Simulation summary

1. SrCaCuSF$_{3}$ [P4/nmm]: r2SCAN net moment 0.0 μB per atom